DFT results

formula; space group; method; remark; formation energy [eV per atom]
Ba4Bi2PN; #38; DFT (r2SCAN); -; -0.79
TaNb2N3; #12; SevenNet-l3i5 (machine-learned potential); -; -0.93
ZrW2TiSi4; #6; DFT (r2SCAN); doubtful: it includes the strain energy of another functional's geometry; -0.36
ordered HgSe0.4Te0.6; #8; MACE-MPA-0+D3(BJ) (machine-learned potential); -; -0.13
ordered GaAs0.25P0.75; #38; DFT-PBE; -; -0.41
Nb2WMoS8; #25; optB88-vdW; doubtful: it includes the strain energy of another functional's geometry; -1.12
Hf2Ir3Pt3B2; #99; DFT (r2SCAN); -; -0.66
AlGa2N3; Cc; DFT-PBEsol; -; -0.91
Nb3W3PtAl; #146; DFT-PBEsol; -; -0.17
ordered W0.25Mo0.75Te2; #25; DFT (LDA); -; -0.20
Mn3Sn; #194; DFT (r2SCAN); doubtful: it includes the strain energy of another functional's geometry; 0.16
PtIrAlAs; #31; MACE-MPA-0 (machine-learned potential); -; -0.54
KCrV2O7; #13; PBE+U; -; -2.37
TiWO5; #31; DFT (r2SCAN); doubtful: it includes the strain energy of another functional's geometry; -2.66
Zn3In2GeO8; #8; DFT-PBE; doubtful: it includes the strain energy of another functional's geometry; -1.49
RuAgCuIn; #47; SevenNet-0 (machine-learned potential); -; 0.16
rubidium tetrafluoroaluminate; #127; PW91; doubtful: it includes the strain energy of another functional's geometry; -3.39
PdMoS4; #74; DFT-PBEsol; -; -0.35
Mg2ZrSiO6; #146; DFT-PBE; -; -2.84
Cd3MgZnSeTe4; C222; DFT (r2SCAN); -; -0.69
Sr2HfZrO6; #38; SevenNet-0 (machine-learned potential); -; -3.31
HfTi2GeO8; #47; DFT-PBE; doubtful: it includes the strain energy of another functional's geometry; -2.73
YbAl2Sb2; P-3m1; DFT-PBEsol; -; -0.32
Ti4IrNi3; #123; DFT-PBE; doubtful: it includes the strain energy of another functional's geometry; -0.47
tetragonal ZnV2O4; -; DFT (LDA); doubtful: it includes the strain energy of another functional's geometry; -2.35
Fe5Pd; #164; DFT-PBE; "not the ground state; doubtful: it includes the strain energy of another functional's geometry"; 0.17
NbWMo2Se8; Pmm2; PBE+D3(BJ); -; -0.69
In6P5As; #21; PET-OMat-S (machine-learned potential); -; -0.23
PtPdGeSi; #31; rev-vdW-DF2; doubtful: it includes the strain energy of another functional's geometry; -0.53
AgAu2Sn; #216; DFT-PBEsol; -; -0.04
YScHf2O7; #5; RPBE; doubtful: it includes the strain energy of another functional's geometry; -3.33
In2Ga2P3Sb; #35; DFT-PBEsol; -; -0.18